Computed values

* 3C-SiC in F-43m, Ni on C's site, charge +2, Ni relaxed off the site, like an interstitial beside a vacancy, no free-carrier scattering, 1e20 defects/cm³: PBEsol (partly with r2SCAN force constants) + T-matrix and Boltzmann transport (remark: the same calculation in r2SCAN missed its lab check on dopants that give free carriers; the defect's scattering is probably a little low; may not be converged in the phonon mesh; from a small supercell, whose images affect the defect strongly) κ$_{ph}$ at 300 K for a 20 nm phonon-boundary scattering length 26.0 W/(m·K), κ$_{ph}$ at 300 K for a 100 nm phonon-boundary scattering length 48.9 W/(m·K), κ$_{ph}$ at 300 K for a 1000 nm phonon-boundary scattering length 72.1 W/(m·K)
* β-gallium oxide, Pt-on-Ga substitution, octahedral Ga site, charge +1, no free-carrier scattering, averaged over directions: HSE06 (partly with r2SCAN force constants) + T-matrix and Boltzmann transport (remark: the same calculation in r2SCAN missed its lab check on dopants that give free carriers; the defect's scattering is probably a little low) κ$_{lat}$(300 K) at a defect concentration of 1×10¹⁷ cm⁻³ 16.2 W/(m·K), phonon thermal conductivity at 300 K and a defect density of 1 × 10¹⁸ cm⁻³ 16.2 W/(m·K), phonon contribution to the thermal conductivity at 300 K with 1 × 10¹⁹ defects per cm³ 16.1 W/(m·K), 300 K lattice thermal conductivity at a defect density of 1E20 cm-3 14.7 W/(m·K), phonon thermal conductivity at 300 K and a defect density of 1 × 10²¹ cm⁻³ 9.41 W/(m·K)
* diamond cubic silicon, substitutional Hf, neutral, Hf relaxed off the site: HSE06 (partly with r2SCAN force constants) + T-matrix and Boltzmann transport (remark: the same calculation in r2SCAN missed its lab check; rough, as it's largely extrapolated to long waves; from a small supercell, whose images affect the defect strongly) phonon thermal conductivity at 300 K and a defect density of 1 × 10²¹ cm⁻³ 12.8 W/(m·K)
* c-boron nitride, Sb-on-B substitution, charge +2, no free-carrier scattering, 1e20 defects/cm³: r2SCAN + T-matrix and Boltzmann transport (remark: this method missed its lab check on dopants that give free carriers) lattice thermal conductivity at 300 K with defect scattering from the mass difference only 328 W/(m·K)
* wurtzite AlN in P63mc, interstitial W, neutral, 1e20 defects/cm³, averaged over directions: PBEsol (partly with r2SCAN force constants) + T-matrix and Boltzmann transport (remark: the same calculation in r2SCAN missed its lab check; from a small supercell, whose images affect the defect strongly) κ$_{ph}$ at 300 K for a 20 nm phonon-boundary scattering length 21.6 W/(m·K), κ$_{ph}$ at 300 K for a 100 nm phonon-boundary scattering length 36.1 W/(m·K), κ$_{ph}$ at 300 K for a 1000 nm phonon-boundary scattering length 49.9 W/(m·K)
* indium gallium zinc oxide in R3m, Ge-on-Ga substitution, ordered model, charge +1, no free-carrier scattering, 1e20 defects/cm³, averaged over directions: HSE06 (partly with r2SCAN force constants) + T-matrix and Boltzmann transport (remark: the same calculation in r2SCAN missed its lab check on dopants that give free carriers; the real, disordered material conducts heat much less well) lattice thermal conductivity at 300 K with defect scattering from the mass difference only 25.4 W/(m·K)
* wurtzite BeO in P63mc, interstitial H, charge +1, no free-carrier scattering, 1e20 defects/cm³, averaged over directions: r2SCAN + T-matrix and Boltzmann transport (remark: this method missed its lab check on dopants that give free carriers; the defect's scattering is probably a little low; rough, as an atom is too loosely held to be harmonic) lattice thermal conductivity at 300 K with defect scattering from force-constant changes only (defect mass neglected) 162 W/(m·K)
* magnesium oxide in Fm-3m, Sn-on-Mg substitution, charge +2, no free-carrier scattering: r2SCAN + T-matrix and Boltzmann transport (remark: this method missed its lab check on dopants that give free carriers; the defect's scattering is probably a little low) κ$_{lat}$(300 K) at a defect concentration of 1×10¹⁷ cm⁻³ 53.7 W/(m·K), phonon thermal conductivity at 300 K and a defect density of 1 × 10¹⁸ cm⁻³ 53.5 W/(m·K), phonon contribution to the thermal conductivity at 300 K with 1 × 10¹⁹ defects per cm³ 51.1 W/(m·K), 300 K lattice thermal conductivity at a defect density of 1E20 cm-3 38.6 W/(m·K), phonon thermal conductivity at 300 K and a defect density of 1 × 10²¹ cm⁻³ 16.9 W/(m·K)
* zincblende Ge$_{0.5}$Si$_{0.5}$, In-on-Si substitution, ordered model, charge -1, no free-carrier scattering, 1e20 defects/cm³: r2SCAN + T-matrix and Boltzmann transport (remark: this method missed its lab check on dopants that give free carriers; the real, disordered material conducts heat much less well) κ$_{ph}$ at 300 K for a 20 nm phonon-boundary scattering length 8.00 W/(m·K), κ$_{ph}$ at 300 K for a 100 nm phonon-boundary scattering length 16.3 W/(m·K), κ$_{ph}$ at 300 K for a 1000 nm phonon-boundary scattering length 27.9 W/(m·K)
* monoclinic hafnium oxide in P2$_1$/c, H interstitial, charge +1, no free-carrier scattering, averaged over directions: r2SCAN + T-matrix and Boltzmann transport (remark: this method missed its lab check on dopants that give free carriers; the defect's scattering is probably a little low; the host's anharmonic force constants fit less well than usual) κ$_{lat}$(300 K) at a defect concentration of 1×10¹⁷ cm⁻³ 13.0 W/(m·K), phonon thermal conductivity at 300 K and a defect density of 1 × 10¹⁸ cm⁻³ 13.0 W/(m·K), phonon contribution to the thermal conductivity at 300 K with 1 × 10¹⁹ defects per cm³ 13.0 W/(m·K), 300 K lattice thermal conductivity at a defect density of 1E20 cm-3 12.5 W/(m·K), phonon thermal conductivity at 300 K and a defect density of 1 × 10²¹ cm⁻³ 9.63 W/(m·K)
* cubic BAs in F-43m, interstitial C, charge +1, 1 unpaired electron, no free-carrier scattering, 1e20 defects/cm³: r2SCAN + T-matrix and Boltzmann transport (remark: this method missed its lab check on dopants that give free carriers; leaves out scattering by the defect's spin or reorientation) lattice thermal conductivity at 300 K with defect scattering from force-constant changes only (defect mass neglected) 160 W/(m·K)
* carbon in Fd-3m, substitutional F, charge +1, no free-carrier scattering: PBEsol (partly with r2SCAN force constants) + T-matrix and Boltzmann transport (remark: the same calculation in r2SCAN missed its lab check on dopants that give free carriers; rough, as it's largely extrapolated to long waves; from a small supercell, whose images affect the defect strongly) phonon thermal conductivity at 300 K and a defect density of 1 × 10²¹ cm⁻³ 222 W/(m·K)
* ZB gallium arsenide, Fe-on-Ga substitution, neutral, 5 unpaired electrons, 1e20 defects/cm³: r2SCAN + T-matrix and Boltzmann transport (remark: this method missed its lab check; leaves out scattering by the defect's spin or reorientation; the change in the bonds probably reaches beyond the atoms calculated) κ$_{ph}$ at 300 K for a 20 nm phonon-boundary scattering length 6.68 W/(m·K), κ$_{ph}$ at 300 K for a 100 nm phonon-boundary scattering length 14.5 W/(m·K), κ$_{ph}$ at 300 K for a 1000 nm phonon-boundary scattering length 26.3 W/(m·K)
* alpha-Al2O3 in R-3c, Br on O's site, charge +1, no free-carrier scattering, averaged over directions: HSE06 (partly with r2SCAN force constants) + T-matrix and Boltzmann transport (remark: the same calculation in r2SCAN missed its lab check on dopants that give free carriers; the defect's scattering is probably a little low) κ$_{lat}$(300 K) at a defect concentration of 1×10¹⁷ cm⁻³ 37.3 W/(m·K), phonon thermal conductivity at 300 K and a defect density of 1 × 10¹⁸ cm⁻³ 37.1 W/(m·K), phonon contribution to the thermal conductivity at 300 K with 1 × 10¹⁹ defects per cm³ 35.6 W/(m·K), 300 K lattice thermal conductivity at a defect density of 1E20 cm-3 27.4 W/(m·K), phonon thermal conductivity at 300 K and a defect density of 1 × 10²¹ cm⁻³ 13.8 W/(m·K)
* zincblende indium phosphide, Sb-on-In substitution, charge +1, 1 unpaired electron, no free-carrier scattering, 1e20 defects/cm³: HSE06 (partly with r2SCAN force constants) + T-matrix and Boltzmann transport (remark: the same calculation in r2SCAN missed its lab check on dopants that give free carriers; the defect's scattering is probably a little low; leaves out scattering by the defect's spin or reorientation; from a small supercell, whose images affect the defect strongly) phonon thermal conductivity at 300 K with defect-induced force-constant changes but no mass difference 22.2 W/(m·K)
* β-silicon nitride in P6$_3$/m, Ge-on-Si substitution, charge -2, Ge relaxed off the site, like an interstitial beside a vacancy, no free-carrier scattering, 1e20 defects/cm³, averaged over directions: PBEsol (partly with r2SCAN force constants) + T-matrix and Boltzmann transport (remark: the same calculation in r2SCAN missed its lab check on dopants that give free carriers; the defect's scattering is probably a little low; may not be converged in the phonon mesh; this method makes the pure crystal's conductivity far too high) phonon thermal conductivity at 300 K with defect-induced force-constant changes but no mass difference 82.3 W/(m·K)
* diamond-cubic Ge in Fd-3m, interstitial Au, charge +1, no free-carrier scattering: r2SCAN + T-matrix and Boltzmann transport (remark: this method missed its lab check on dopants that give free carriers; rough, as an atom is too loosely held to be harmonic) κ$_{lat}$(300 K) at a defect concentration of 1×10¹⁷ cm⁻³ 60.1 W/(m·K), phonon thermal conductivity at 300 K and a defect density of 1 × 10¹⁸ cm⁻³ 57.7 W/(m·K), phonon contribution to the thermal conductivity at 300 K with 1 × 10¹⁹ defects per cm³ 46.7 W/(m·K), 300 K lattice thermal conductivity at a defect density of 1E20 cm-3 25.2 W/(m·K)
* cubic aluminum arsenide, Ge-on-As substitution, charge -1, no free-carrier scattering, 1e20 defects/cm³: HSE06 (partly with r2SCAN force constants) + T-matrix and Boltzmann transport (remark: the same calculation in r2SCAN missed its lab check on dopants that give free carriers; the change in the bonds probably reaches beyond the atoms calculated) lattice thermal conductivity at 300 K with defect scattering from the mass difference only 99.8 W/(m·K)
* hexagonal gallium nitride, F-on-N substitution, charge +2, no free-carrier scattering, averaged over directions: r2SCAN + T-matrix and Boltzmann transport (remark: this method missed its lab check on dopants that give free carriers; the defect's scattering is probably a little low) κ$_{lat}$(300 K) at a defect concentration of 1×10¹⁷ cm⁻³ 240 W/(m·K), phonon thermal conductivity at 300 K and a defect density of 1 × 10¹⁸ cm⁻³ 235 W/(m·K), phonon contribution to the thermal conductivity at 300 K with 1 × 10¹⁹ defects per cm³ 202 W/(m·K), 300 K lattice thermal conductivity at a defect density of 1E20 cm-3 118 W/(m·K), phonon thermal conductivity at 300 K and a defect density of 1 × 10²¹ cm⁻³ 50.0 W/(m·K)
* bixbyite indium oxide, C-on-O substitution, charge -1, 1 unpaired electron, no free-carrier scattering, 1e20 defects/cm³: PBEsol (partly with r2SCAN force constants) + T-matrix and Boltzmann transport (remark: the same calculation in r2SCAN missed its lab check on dopants that give free carriers; the defect's scattering is probably a little low; leaves out scattering by the defect's spin or reorientation; the change in the bonds probably reaches beyond the atoms calculated) κ$_{ph}$ at 300 K for a 20 nm phonon-boundary scattering length 3.38 W/(m·K), κ$_{ph}$ at 300 K for a 100 nm phonon-boundary scattering length 5.49 W/(m·K), κ$_{ph}$ at 300 K for a 1000 nm phonon-boundary scattering length 9.07 W/(m·K)
* zincblende aluminum phosphide in F-43m, Ta-on-Al substitution, neutral, 2 unpaired electrons, 1e20 defects/cm³: PBEsol (partly with r2SCAN force constants) + T-matrix and Boltzmann transport (remark: the same calculation in r2SCAN missed its lab check; leaves out scattering by the defect's spin or reorientation) lattice thermal conductivity at 300 K with defect scattering from the mass difference only 34.0 W/(m·K), phonon thermal conductivity at 300 K with defect-induced force-constant changes but no mass difference 61.5 W/(m·K)